Relaxed structures from a DFT study of these cases:
- the reaction Al(THF)* + THF(g) → Al(THF)2* at a top Al atom (originally bonded to 3 F and 3 O) on fluorinated α-Al2O3(0001), with 10.2 F per nm²
- the reaction Al(THF)2* + 3 F* → Al vacancy + AlF3(THF)2(g) at a top Al atom (originally bonded to 3 F and 3 O) on fluorinated α-Al2O3(0001), with 10.2 F per nm²
- the reaction Al* + 3 F* → Al vacancy + AlF3(g) at a top Al atom (originally bonded to 3 F and 3 O) on fluorinated α-Al2O3(0001), with 10.2 F per nm²
- the reaction Al* + 3 F* + 2 THF(g) → Al vacancy + AlF3(THF)2(g) at a top Al atom (originally bonded to 3 F and 3 O) on fluorinated α-Al2O3(0001), with 10.2 F per nm²
- a top Al atom (originally bonded to 3 F and 3 O) carrying 1 THF on fluorinated α-Al2O3(0001), with 10.2 F per nm²
- a top Al atom (originally bonded to 3 F and 3 O) carrying 2 THF on fluorinated α-Al2O3(0001), with 10.2 F per nm²

They can include metastable forms and reference structures, such as a clean host or a free molecule. Learned potentials proposed many of the starting structures, and made any amorphous part.

A slab (Al56C8F28H16O72), relaxed in r2SCAN+rVV10 with the first 42 atoms held:
180
Lattice="12.5758 0 0 -6.2879 10.891 0 0 0 30" pbc="T T F"
F 8.126 1.446 6.001
F 3.639 3.002 6.001
F -0.848 4.56 6
F 7.23 6.113 6.001
F 2.74 7.672 6
F -1.755 9.225 6
F 6.331 10.783 6
Al 0.031 0.167 7.603
Al 8.114 1.724 7.604
Al 3.624 3.28 7.603
Al -0.867 4.836 7.604
Al 7.217 6.391 7.604
Al 2.726 7.947 7.604
Al -1.766 9.503 7.603
F 8.436 0.029 8.319
F 3.944 1.584 8.319
F -0.547 3.14 8.318
F 7.538 4.697 8.318
F 3.046 6.253 8.318
F -1.445 7.808 8.318
F 6.639 9.364 8.318
O 11.106 0.622 8.385
O 1.325 1.072 8.357
O 6.614 2.178 8.385
O 9.409 2.628 8.357
O 2.123 3.734 8.385
O 4.918 4.184 8.357
O -2.368 5.29 8.385
O 0.427 5.74 8.357
O 5.716 6.846 8.385
O -4.065 7.295 8.357
O 1.225 8.402 8.385
O 4.02 8.852 8.357
O -3.267 9.957 8.384
O -0.472 10.407 8.357
Al 5.508 1.033 9.221
Al 1.017 2.589 9.221
Al 9.102 4.145 9.221
Al 4.61 5.701 9.221
Al 0.118 7.257 9.221
Al -4.372 8.813 9.221
Al 3.712 10.369 9.221
Al 2.667 0.471 9.543
Al 10.742 2.024 9.544
Al 6.254 3.579 9.546
Al 1.765 5.137 9.538
Al -2.728 6.694 9.542
Al 5.359 8.25 9.539
Al 0.865 9.808 9.544
O 4.287 0.107 10.473
O 6.813 0.522 10.491
O 9.606 0.896 10.47
O -0.201 1.663 10.469
O 2.32 2.082 10.489
O 5.115 2.454 10.469
O 7.879 3.221 10.47
O 10.406 3.635 10.482
O 0.627 4.011 10.463
O 3.387 4.781 10.461
O 5.915 5.197 10.482
O 8.71 5.568 10.466
O -1.103 6.335 10.464
O 1.423 6.75 10.488
O 4.221 7.125 10.464
O 6.987 7.892 10.466
O -3.067 8.311 10.497
O -0.269 8.678 10.469
O 2.492 9.443 10.469
O 5.019 9.859 10.486
O -4.755 10.237 10.47
Al 0.018 0.008 11.287
Al 8.092 1.565 11.318
Al 3.608 3.125 11.3
Al -0.887 4.675 11.278
Al 7.201 6.232 11.289
Al 2.711 7.789 11.288
Al -1.774 9.347 11.309
Al 5.37 1.029 11.838
Al 0.891 2.578 11.819
Al 8.948 4.133 11.826
Al 4.481 5.696 11.809
Al -0.015 7.258 11.816
Al -4.489 8.818 11.819
Al 3.571 10.368 11.818
O 11.151 0.51 12.623
O 6.66 2.06 12.631
O 9.185 2.478 12.643
O -0.628 3.246 12.645
O 2.169 3.625 12.626
O 4.685 4.058 12.63
O -2.333 5.181 12.618
O 0.197 5.599 12.64
O 2.971 6.366 12.645
O 5.761 6.742 12.619
O 1.274 8.293 12.634
O 3.801 8.708 12.647
O 6.573 9.476 12.642
O 8.357 0.132 12.669
O 1.109 0.927 12.664
O 3.859 1.693 12.657
O 7.439 4.806 12.653
O 8.291 7.158 12.651
O -1.522 7.921 12.655
O -3.216 9.859 12.669
O -0.702 10.256 12.652
Al 5.435 8.349 13.548
Al 2.772 0.58 13.631
Al 10.789 2.123 13.553
Al 6.283 3.656 13.621
Al 1.832 5.234 13.551
Al -2.663 6.803 13.563
Al 0.926 9.902 13.59
Al 12.475 0.012 13.866
Al 7.896 1.531 13.94
Al 3.499 3.117 13.9
Al -1.035 4.669 13.859
Al 7.066 6.214 13.875
Al 2.587 7.781 13.879
Al -1.895 9.374 13.923
O 6.817 0.356 14.747
O 2.337 2.001 14.736
F 5.038 2.672 14.736
O 7.683 3.098 14.726
O 10.459 3.525 14.729
O 5.959 5.109 14.744
O 1.477 6.637 14.722
O 6.756 7.735 14.746
O -3.004 8.199 14.748
O 5.093 9.748 14.708
F 9.512 0.999 14.842
O -0.451 1.511 14.754
F 0.538 4.156 14.773
O 3.147 4.639 14.757
F 8.631 5.685 14.81
O -1.342 6.172 14.75
F 4.136 7.229 14.828
F -0.335 8.739 14.806
O 2.297 9.284 14.777
F -4.844 10.333 14.845
O -2.177 10.863 14.856
Al 0.814 2.48 15.444
Al 8.953 3.984 15.499
Al 4.448 5.534 15.494
Al -0.035 7.06 15.466
Al -4.526 8.627 15.479
Al 3.604 10.208 15.474
Al 5.433 0.714 15.941
H 2.017 0.947 16.825
F 6.403 1.842 16.772
F 0.675 2.826 17.046
F 8.979 4.258 17.113
F 4.398 5.707 17.126
F -0.039 7.209 17.101
F -4.534 8.763 17.119
H 1.436 9.247 17.143
F 3.741 10.39 17.103
H 7.745 0.154 17.183
O 4.008 1.374 17.182
O -0.417 10.174 17.209
H -3.354 10.513 17.51
C 2.773 0.691 17.558
C 1.013 10.145 17.585
H 4.703 3.272 17.687
H -1.865 8.884 17.973
C 4.331 2.394 18.204
C -1.193 9.654 18.35
H 2.4 3.313 18.448
H 5.131 1.991 18.826
H -1.756 10.488 18.758
C 2.411 1.206 18.936
C 3.041 2.598 18.959
H 1.332 1.226 19.073
C 1.015 10.081 19.089
H 0.085 8.128 19.179
C -0.177 9.167 19.363
H 7.146 0.187 19.508
H 1.959 9.688 19.463
H 2.847 0.572 19.714
H 3.232 2.961 19.969
H -0.568 9.264 20.376

A slab (Al56C8F28H16O72), relaxed in r2SCAN+rVV10 with the first 42 atoms held:
180
Lattice="12.5758 0 0 -6.2879 10.891 0 0 0 30" pbc="T T F"
F 8.126 1.446 6.001
F 3.639 3.002 6.001
F -0.848 4.56 6
F 7.23 6.113 6.001
F 2.74 7.672 6
F -1.755 9.225 6
F 6.331 10.783 6
Al 0.031 0.167 7.603
Al 8.114 1.724 7.604
Al 3.624 3.28 7.603
Al -0.867 4.836 7.604
Al 7.217 6.391 7.604
Al 2.726 7.947 7.604
Al -1.766 9.503 7.603
F 8.436 0.029 8.319
F 3.944 1.584 8.319
F -0.547 3.14 8.318
F 7.538 4.697 8.318
F 3.046 6.253 8.318
F -1.445 7.808 8.318
F 6.639 9.364 8.318
O 11.106 0.622 8.385
O 1.325 1.072 8.357
O 6.614 2.178 8.385
O 9.409 2.628 8.357
O 2.123 3.734 8.385
O 4.918 4.184 8.357
O -2.368 5.29 8.385
O 0.427 5.74 8.357
O 5.716 6.846 8.385
O -4.065 7.295 8.357
O 1.225 8.402 8.385
O 4.02 8.852 8.357
O -3.267 9.957 8.384
O -0.472 10.407 8.357
Al 5.508 1.033 9.221
Al 1.017 2.589 9.221
Al 9.102 4.145 9.221
Al 4.61 5.701 9.221
Al 0.118 7.257 9.221
Al -4.372 8.813 9.221
Al 3.712 10.369 9.221
Al 2.666 0.472 9.543
Al 10.743 2.024 9.545
Al 6.253 3.578 9.547
Al 1.765 5.137 9.539
Al -2.728 6.693 9.541
Al 5.358 8.25 9.54
Al 0.867 9.808 9.541
O 4.286 0.11 10.468
O 6.814 0.524 10.489
O 9.607 0.899 10.473
O -0.201 1.663 10.471
O 2.321 2.083 10.491
O 5.116 2.455 10.471
O 7.879 3.221 10.473
O 10.405 3.633 10.485
O 0.628 4.01 10.465
O 3.387 4.781 10.463
O 5.916 5.198 10.485
O 8.71 5.567 10.468
O -1.102 6.33 10.462
O 1.424 6.747 10.486
O 4.221 7.126 10.467
O 6.985 7.891 10.469
O -3.07 8.309 10.489
O -0.268 8.676 10.46
O 2.495 9.446 10.468
O 5.019 9.861 10.488
O -4.759 10.236 10.469
Al 0.018 0.01 11.291
Al 8.092 1.564 11.317
Al 3.608 3.127 11.303
Al -0.885 4.672 11.28
Al 7.201 6.232 11.291
Al 2.708 7.791 11.291
Al -1.774 9.347 11.288
Al 5.373 1.029 11.84
Al 0.894 2.578 11.822
Al 8.948 4.133 11.826
Al 4.479 5.701 11.812
Al -0.013 7.254 11.812
Al -4.496 8.816 11.817
Al 3.571 10.367 11.82
O 11.151 0.511 12.628
O 6.66 2.066 12.634
O -0.627 3.245 12.649
O 2.171 3.622 12.635
O 4.686 4.064 12.631
O -2.332 5.175 12.623
O 0.201 5.595 12.64
O 5.76 6.747 12.629
O 8.288 7.153 12.649
O -1.535 7.912 12.623
O 1.281 8.289 12.617
O -3.22 9.857 12.65
O -0.697 10.252 12.635
O 8.353 0.133 12.666
O 1.11 0.929 12.667
O 3.865 1.696 12.66
O 9.18 2.484 12.658
O 7.443 4.801 12.668
O 2.972 6.364 12.651
O 3.802 8.709 12.652
O 6.569 9.477 12.651
Al 2.781 0.573 13.627
Al 10.793 2.122 13.559
Al 6.273 3.658 13.629
Al 1.832 5.234 13.563
Al -2.654 6.795 13.554
Al 5.43 8.356 13.563
Al 0.924 9.896 13.591
Al 12.471 0.013 13.875
Al 7.895 1.533 13.931
Al 3.508 3.115 13.907
Al -1.019 4.674 13.865
Al 7.067 6.229 13.876
Al 2.576 7.777 13.881
Al -1.9 9.345 13.878
O 10.467 3.53 14.734
O -1.332 6.179 14.744
O 1.471 6.636 14.727
O -3.005 8.189 14.729
F -0.325 8.697 14.699
O 5.08 9.757 14.729
O 6.831 0.369 14.752
F 9.517 1.004 14.83
O -0.443 1.515 14.761
O 2.361 1.987 14.751
F 5.046 2.713 14.751
O 7.667 3.08 14.774
F 0.542 4.138 14.791
O 3.148 4.64 14.764
O 5.966 5.123 14.752
F 8.632 5.687 14.821
F 4.137 7.235 14.835
O 6.769 7.749 14.76
O 2.283 9.279 14.769
F -4.836 10.348 14.832
O -2.164 10.83 14.816
Al 0.836 2.46 15.463
Al 8.963 4.002 15.467
Al 4.445 5.544 15.491
Al -0.033 7.07 15.512
Al -4.505 8.653 15.48
Al 3.571 10.204 15.484
Al 5.472 0.302 16.007
H 6.176 3.702 16.832
F -0.203 9.852 16.829
O 6.3 1.657 17.079
F 0.749 2.757 17.079
F 8.915 4.21 17.1
F 4.452 5.683 17.129
F -0.073 7.067 17.146
F -4.496 8.897 17.107
F 3.612 10.431 17.111
H 2.047 0.542 17.179
H 3.035 2.027 17.166
H 8.365 1.835 17.263
O 4.077 0.283 17.482
H 4.767 2.937 17.606
C 5.853 2.963 17.56
H 7.671 0.251 17.718
C 2.878 1.071 17.654
C 7.547 1.326 17.775
H -2.026 9.264 18.299
C -2.046 10.291 18.654
C 6.525 3.17 18.919
H 7.185 4.033 18.868
C 2.684 1.145 19.148
H -1.079 10.531 19.095
C 7.328 1.883 19.162
H 1.664 1.422 19.409
H -4.046 9.935 19.363
H 3.367 1.882 19.581
C -3.219 10.617 19.562
H 8.276 2.073 19.664
H 5.791 3.345 19.704
H 6.758 1.171 19.761
H -2.943 10.535 20.613

A slab (Al56C8F28H16O72), relaxed in r2SCAN+rVV10 with the first 42 atoms held:
180
Lattice="12.5758 0 0 -6.2879 10.891 0 0 0 30" pbc="T T F"
F 8.126 1.446 6.001
F 3.639 3.002 6.001
F -0.848 4.56 6
F 7.23 6.113 6.001
F 2.74 7.672 6
F -1.755 9.225 6
F 6.331 10.783 6
Al 0.031 0.167 7.603
Al 8.114 1.724 7.604
Al 3.624 3.28 7.603
Al -0.867 4.836 7.604
Al 7.217 6.391 7.604
Al 2.726 7.947 7.604
Al -1.766 9.503 7.603
F 8.436 0.029 8.319
F 3.944 1.584 8.319
F -0.547 3.14 8.318
F 7.538 4.697 8.318
F 3.046 6.253 8.318
F -1.445 7.808 8.318
F 6.639 9.364 8.318
O 11.106 0.622 8.385
O 1.325 1.072 8.357
O 6.614 2.178 8.385
O 9.409 2.628 8.357
O 2.123 3.734 8.385
O 4.918 4.184 8.357
O -2.368 5.29 8.385
O 0.427 5.74 8.357
O 5.716 6.846 8.385
O -4.065 7.295 8.357
O 1.225 8.402 8.385
O 4.02 8.852 8.357
O -3.267 9.957 8.384
O -0.472 10.407 8.357
Al 5.508 1.033 9.221
Al 1.017 2.589 9.221
Al 9.102 4.145 9.221
Al 4.61 5.701 9.221
Al 0.118 7.257 9.221
Al -4.372 8.813 9.221
Al 3.712 10.369 9.221
Al 2.666 0.471 9.543
Al 10.743 2.023 9.546
Al 6.254 3.579 9.544
Al 1.766 5.137 9.54
Al -2.726 6.694 9.541
Al 5.358 8.251 9.538
Al 0.863 9.807 9.547
O 4.291 0.107 10.471
O 6.815 0.524 10.494
O 9.603 0.898 10.478
O -0.203 1.664 10.468
O 2.322 2.082 10.487
O 5.121 2.454 10.467
O 7.882 3.221 10.472
O 10.406 3.634 10.486
O 0.629 4.011 10.464
O 3.389 4.782 10.459
O 5.918 5.196 10.476
O 8.714 5.567 10.464
O -1.101 6.333 10.468
O 1.421 6.751 10.49
O 4.218 7.128 10.462
O 6.986 7.891 10.461
O -3.065 8.306 10.49
O -0.271 8.677 10.47
O 2.489 9.447 10.474
O 5.015 9.86 10.487
O -4.759 10.234 10.464
Al 0.016 0.009 11.288
Al 8.09 1.569 11.323
Al 3.612 3.125 11.302
Al -0.882 4.673 11.284
Al 7.202 6.232 11.277
Al 2.707 7.791 11.291
Al -1.778 9.347 11.305
Al 5.378 1.028 11.835
Al 0.899 2.577 11.823
Al 8.96 4.134 11.822
Al 4.475 5.698 11.805
Al -0.012 7.257 11.82
Al -4.497 8.815 11.813
Al 3.563 10.372 11.826
O 11.148 0.51 12.629
O 1.105 0.917 12.649
O 3.868 1.699 12.64
O 6.672 2.061 12.634
O -0.62 3.245 12.647
O 2.179 3.627 12.622
O 4.693 4.063 12.623
O 7.447 4.805 12.647
O -2.324 5.176 12.625
O 0.205 5.594 12.648
O 2.969 6.368 12.643
O 5.757 6.743 12.605
O 8.289 7.156 12.639
O 1.265 8.298 12.642
O 6.566 9.474 12.641
O -3.217 9.846 12.639
O 8.345 0.135 12.696
O 9.189 2.481 12.659
O -1.522 7.918 12.661
O 3.79 8.713 12.653
O -0.691 10.258 12.657
Al 5.424 8.351 13.544
Al 2.775 0.575 13.604
Al 10.809 2.12 13.562
Al 6.29 3.669 13.598
Al 1.846 5.224 13.558
Al -2.665 6.797 13.563
Al 0.904 9.916 13.628
Al 12.475 0.011 13.874
Al 7.909 1.545 13.946
Al 3.51 3.104 13.91
Al -1.004 4.665 13.868
Al 7.057 6.226 13.853
Al 2.572 7.783 13.88
Al -1.91 9.357 13.911
O 2.338 1.984 14.692
F 5.107 2.67 14.69
O 10.475 3.526 14.733
O 5.969 5.114 14.737
O 1.48 6.627 14.722
O 6.741 7.734 14.725
O -3.024 8.196 14.75
O 5.081 9.748 14.714
O 6.81 0.41 14.826
F 9.525 0.985 14.844
O -0.435 1.512 14.762
O 7.691 3.111 14.755
F 0.547 4.124 14.812
O 3.167 4.633 14.757
F 8.638 5.711 14.775
O -1.339 6.17 14.756
F 4.13 7.234 14.817
F -0.341 8.75 14.824
O 2.264 9.282 14.792
F -4.852 10.332 14.844
O -2.19 10.856 14.775
Al 0.866 2.426 15.498
Al 8.981 4.042 15.454
Al 4.458 5.541 15.495
Al -0.027 7.057 15.469
Al -4.555 8.631 15.473
Al 3.588 10.184 15.482
Al 5.326 0.788 15.904
F 4.11 1.66 16.723
H 8.598 2.072 16.829
O 6.552 1.849 17.114
F 0.797 2.66 17.116
F 8.998 4.408 17.061
F 4.462 5.766 17.119
F -0.007 7.18 17.103
F -4.69 8.746 17.105
F 3.629 10.307 17.121
H 6.629 3.92 17.225
H -3.057 10.234 17.217
O -0.989 10.255 17.241
H 8.074 0.5 17.407
C 7.913 1.564 17.507
H 0.826 9.368 17.69
C 6.187 3.098 17.788
H 5.106 3.162 17.776
H -2.259 8.027 18.012
C -2.274 10.167 17.958
C 0.018 9.853 18.234
H 3.945 0.14 18.624
C -2.143 8.866 18.697
H 0.371 10.757 18.723
C 8.073 2.105 18.927
H 8.979 2.702 18.993
C 6.808 2.956 19.163
C -0.708 8.944 19.232
H -0.24 7.966 19.295
H -2.89 8.773 19.484
H 7.038 3.931 19.59
H 8.151 1.295 19.653
H 6.114 2.445 19.832
H -0.694 9.405 20.22

A slab (Al56C8F28H16O72), relaxed in r2SCAN+rVV10 with the first 42 atoms held:
180
Lattice="12.5758 0 0 -6.2879 10.891 0 0 0 30" pbc="T T F"
F 8.126 1.446 6.001
F 3.639 3.002 6.001
F -0.848 4.56 6
F 7.23 6.113 6.001
F 2.74 7.672 6
F -1.755 9.225 6
F 6.331 10.783 6
Al 0.031 0.167 7.603
Al 8.114 1.724 7.604
Al 3.624 3.28 7.603
Al -0.867 4.836 7.604
Al 7.217 6.391 7.604
Al 2.726 7.947 7.604
Al -1.766 9.503 7.603
F 8.436 0.029 8.319
F 3.944 1.584 8.319
F -0.547 3.14 8.318
F 7.538 4.697 8.318
F 3.046 6.253 8.318
F -1.445 7.808 8.318
F 6.639 9.364 8.318
O 11.106 0.622 8.385
O 1.325 1.072 8.357
O 6.614 2.178 8.385
O 9.409 2.628 8.357
O 2.123 3.734 8.385
O 4.918 4.184 8.357
O -2.368 5.29 8.385
O 0.427 5.74 8.357
O 5.716 6.846 8.385
O -4.065 7.295 8.357
O 1.225 8.402 8.385
O 4.02 8.852 8.357
O -3.267 9.957 8.384
O -0.472 10.407 8.357
Al 5.508 1.033 9.221
Al 1.017 2.589 9.221
Al 9.102 4.145 9.221
Al 4.61 5.701 9.221
Al 0.118 7.257 9.221
Al -4.372 8.813 9.221
Al 3.712 10.369 9.221
Al 2.666 0.472 9.543
Al 10.743 2.024 9.544
Al 6.253 3.579 9.547
Al 1.766 5.137 9.539
Al -2.728 6.693 9.541
Al 5.358 8.25 9.54
Al 0.867 9.808 9.541
O 4.287 0.109 10.469
O 6.813 0.525 10.489
O 9.607 0.899 10.471
O -0.201 1.664 10.469
O 2.322 2.083 10.491
O 5.116 2.455 10.47
O 7.88 3.221 10.472
O 10.405 3.634 10.485
O 0.628 4.01 10.465
O 3.388 4.781 10.462
O 5.916 5.198 10.484
O 8.71 5.567 10.468
O -1.102 6.331 10.463
O 1.424 6.747 10.486
O 4.221 7.126 10.466
O 6.986 7.891 10.468
O -3.069 8.311 10.49
O -0.268 8.677 10.461
O 2.495 9.445 10.466
O 5.019 9.861 10.487
O -4.758 10.237 10.469
Al 0.018 0.01 11.289
Al 8.092 1.565 11.315
Al 3.609 3.126 11.303
Al -0.885 4.672 11.281
Al 7.201 6.233 11.291
Al 2.708 7.79 11.29
Al -1.773 9.347 11.292
Al 5.373 1.029 11.839
Al 0.894 2.579 11.822
Al 8.949 4.135 11.826
Al 4.48 5.7 11.811
Al -0.013 7.254 11.813
Al -4.494 8.818 11.819
Al 3.572 10.367 11.818
O 11.151 0.511 12.625
O 6.66 2.066 12.632
O -0.627 3.247 12.648
O 2.172 3.623 12.634
O 4.686 4.062 12.632
O -2.331 5.176 12.623
O 0.2 5.595 12.64
O 2.973 6.364 12.65
O 5.761 6.746 12.626
O 8.289 7.154 12.65
O -1.535 7.915 12.626
O 1.282 8.29 12.615
O 6.569 9.477 12.649
O -0.698 10.253 12.639
O 8.355 0.134 12.663
O 1.109 0.929 12.665
O 3.865 1.695 12.662
O 9.181 2.483 12.655
O 7.443 4.802 12.665
O 3.802 8.709 12.651
O -3.218 9.858 12.657
Al 2.779 0.574 13.631
Al 10.793 2.123 13.557
Al 6.274 3.658 13.627
Al 1.833 5.234 13.561
Al -2.654 6.797 13.557
Al 5.43 8.355 13.56
Al 0.927 9.895 13.587
Al 12.47 0.013 13.871
Al 7.899 1.535 13.928
Al 3.507 3.115 13.906
Al -1.019 4.675 13.866
Al 7.067 6.228 13.875
Al 2.577 7.777 13.88
Al -1.898 9.349 13.889
O 6.837 0.368 14.747
O 2.354 1.989 14.747
O 10.467 3.53 14.734
O -1.332 6.18 14.747
O 1.471 6.635 14.724
O -3.007 8.191 14.734
F -0.323 8.695 14.7
O 5.081 9.755 14.725
F 9.517 1.004 14.831
O -0.448 1.513 14.758
F 5.044 2.711 14.756
O 7.669 3.084 14.765
F 0.541 4.138 14.793
O 3.147 4.639 14.763
O 5.966 5.122 14.75
F 8.632 5.687 14.82
F 4.137 7.234 14.834
O 6.766 7.747 14.757
O 2.284 9.279 14.768
F -4.836 10.351 14.828
O -2.168 10.833 14.837
Al 0.828 2.459 15.46
Al 8.963 4.002 15.467
Al 4.445 5.543 15.491
Al -0.03 7.069 15.513
Al -4.511 8.653 15.478
Al 3.574 10.202 15.482
Al 5.487 0.333 16.002
F -0.24 9.861 16.823
H 6.227 3.751 16.898
O 6.382 1.697 17.016
H 2.989 2.051 17.076
F 0.735 2.743 17.077
F 8.906 4.209 17.1
F 4.447 5.684 17.128
F -0.047 7.065 17.147
F -4.525 8.905 17.103
F 3.622 10.419 17.109
H 2.133 0.492 17.198
H 8.428 1.843 17.364
O 4.166 0.455 17.558
C 2.897 1.134 17.644
H 4.809 2.914 17.575
C 5.895 2.961 17.566
H 7.698 0.235 17.652
C 7.573 1.305 17.776
H -2.681 9.534 18.395
C -2.1 10.41 18.686
H -1.069 10.122 18.849
C 6.515 3.088 18.96
H 7.215 3.92 18.971
C 2.648 1.349 19.131
C 7.252 1.759 19.179
H 1.591 1.23 19.357
H 2.934 2.359 19.425
H 6.608 1.024 19.666
H 5.755 3.266 19.719
C 3.538 0.294 19.823
H 8.155 1.877 19.777
H 4.295 0.778 20.442
H -3.323 10.516 20.463

A slab (Al56C8F28H16O72), relaxed in r2SCAN+rVV10 with the first 42 atoms held:
180
Lattice="12.5758 0 0 -6.2879 10.891 0 0 0 30" pbc="T T F"
F 8.126 1.446 6.001
F 3.639 3.002 6.001
F -0.848 4.56 6
F 7.23 6.113 6.001
F 2.74 7.672 6
F -1.755 9.225 6
F 6.331 10.783 6
Al 0.031 0.167 7.603
Al 8.114 1.724 7.604
Al 3.624 3.28 7.603
Al -0.867 4.836 7.604
Al 7.217 6.391 7.604
Al 2.726 7.947 7.604
Al -1.766 9.503 7.603
F 8.436 0.029 8.319
F 3.944 1.584 8.319
F -0.547 3.14 8.318
F 7.538 4.697 8.318
F 3.046 6.253 8.318
F -1.445 7.808 8.318
F 6.639 9.364 8.318
O 11.106 0.622 8.385
O 1.325 1.072 8.357
O 6.614 2.178 8.385
O 9.409 2.628 8.357
O 2.123 3.734 8.385
O 4.918 4.184 8.357
O -2.368 5.29 8.385
O 0.427 5.74 8.357
O 5.716 6.846 8.385
O -4.065 7.295 8.357
O 1.225 8.402 8.385
O 4.02 8.852 8.357
O -3.267 9.957 8.384
O -0.472 10.407 8.357
Al 5.508 1.033 9.221
Al 1.017 2.589 9.221
Al 9.102 4.145 9.221
Al 4.61 5.701 9.221
Al 0.118 7.257 9.221
Al -4.372 8.813 9.221
Al 3.712 10.369 9.221
Al 10.749 2.026 9.548
Al 6.251 3.577 9.549
Al 1.765 5.135 9.54
Al -2.728 6.689 9.536
Al 5.359 8.252 9.541
Al 0.878 9.814 9.534
Al 2.657 0.475 9.55
O 4.288 0.105 10.479
O 6.809 0.526 10.486
O 9.62 0.9 10.467
O -0.196 1.663 10.475
O 2.323 2.076 10.49
O 5.112 2.452 10.481
O 7.874 3.225 10.462
O 10.404 3.643 10.47
O 0.627 4.011 10.464
O 3.385 4.782 10.462
O 5.913 5.194 10.48
O 8.707 5.575 10.471
O -1.102 6.338 10.455
O 1.427 6.754 10.479
O 4.224 7.125 10.464
O 6.99 7.89 10.474
O -3.068 8.31 10.493
O -0.261 8.688 10.46
O 2.502 9.443 10.457
O 5.03 9.858 10.499
O -4.762 10.236 10.487
Al 0.009 0.022 11.341
Al 8.099 1.569 11.308
Al 3.591 3.127 11.314
Al -0.89 4.664 11.284
Al 7.19 6.226 11.289
Al 2.719 7.793 11.283
Al -1.768 9.348 11.26
Al 5.377 1.055 11.847
Al 0.859 2.595 11.842
Al 8.954 4.135 11.821
Al 4.473 5.689 11.816
Al 0.003 7.241 11.789
Al -4.495 8.818 11.806
Al 3.608 10.386 11.819
O 8.36 0.133 12.598
O 11.204 0.49 12.648
O 9.185 2.511 12.623
O -0.664 3.236 12.647
O 2.186 3.611 12.624
O 4.688 4.049 12.628
O -2.324 5.188 12.609
O 0.204 5.607 12.612
O 5.761 6.739 12.615
O -1.501 7.93 12.616
O 1.277 8.288 12.605
O 3.803 8.713 12.648
O 1.106 0.939 12.685
O 3.859 1.668 12.688
O 6.68 2.04 12.662
O 7.441 4.793 12.66
O 2.966 6.367 12.652
O 8.3 7.166 12.676
O 6.613 9.462 12.713
O -3.222 9.859 12.673
O -0.686 10.284 12.69
Al -2.621 6.773 13.525
Al 0.983 9.896 13.497
Al 2.67 0.606 13.604
Al 1.82 5.221 13.57
Al 5.409 8.361 13.565
Al 10.757 2.073 13.716
Al 6.272 3.615 13.655
Al -1.852 9.344 13.83
Al 8.078 1.589 13.911
Al 3.523 3.118 13.923
Al -1.002 4.656 13.854
Al 7.054 6.172 13.86
Al 2.583 7.788 13.883
Al 12.501 0.029 13.989
F 0.597 4.163 14.623
F 6.949 0.381 14.67
O -1.3 6.193 14.727
O 1.474 6.661 14.735
O -2.916 8.183 14.705
O 2.251 9.313 14.729
O 9.564 1.087 14.763
O -0.369 1.583 14.824
O 2.394 2.008 14.8
F 5.053 2.714 14.752
O 7.656 3.085 14.786
O 10.475 3.597 14.767
O 3.158 4.655 14.767
O 5.958 5.101 14.753
F 8.63 5.69 14.826
F 4.131 7.245 14.821
O 6.711 7.672 14.765
F -0.348 8.834 14.808
O 5.069 9.744 14.764
F -2.274 10.797 14.764
Al -4.506 8.611 15.144
O -4.842 10.367 15.082
Al 3.525 10.36 15.386
Al 8.955 3.978 15.511
Al 4.454 5.552 15.488
Al -0.029 7.109 15.471
Al 0.891 2.526 15.637
H 5.677 0.869 16.555
H 3.519 1.854 16.801
F 0.79 3.619 16.911
F -4.375 8.768 16.901
H -1.852 9.284 16.928
Al -4.731 10.544 16.918
F 1.108 1.285 17.026
F 8.893 4.236 17.138
F 4.486 5.842 17.114
F -0.127 7.467 17.081
F 3.531 10.327 17.061
H 5.513 8.419 17.325
C 5.365 0.986 17.592
O -3.057 10.845 17.626
C 3.892 1.301 17.657
C -2.024 9.79 17.873
H 5.957 1.785 18.038
H 0.095 10.002 18.113
O 6.5 10.092 18.112
C 5.893 8.732 18.294
C -0.814 10.554 18.349
H 11.28 0.617 18.356
H 3.58 1.766 18.592
H 6.702 8.082 18.616
H -2.447 9.094 18.592
H 3.851 9.06 18.866
C 12.064 0.174 18.967
H 0.213 0.924 19.274
C 4.817 8.922 19.345
H -0.858 10.716 19.429
H 4.77 8.056 20.004
C 5.236 10.199 20.077
H 4.401 10.684 20.581
H 6.016 9.994 20.814
